Task: estimate the r²SCAN+U result for LaCrTiO6 (P-31c, #163).
Answer: electrons per atom (filled shells, Ti 3d) 1.9, band centre from the valence band top (filled shells, Ti 3d) -3.60 eV, electrons per atom (filled shells, O 2p) 4.8 and band centre from the valence band top (filled shells, O 2p) -2.73 eV

Task: estimate the r²SCAN+U result for SrCaCoO4 (P-1, #2).
Answer: electrons per atom (filled shells, Co 3d) 6.7, band centre from the valence band top (filled shells, Co 3d) -5.03 eV, electrons per atom (filled shells, O 2p) 5.1 and band centre from the valence band top (filled shells, O 2p) -1.99 eV